Computed values

Calculations on AgNaO in I4/mmm with HSE06@PBE yield a calculated band gap of 2.44 eV.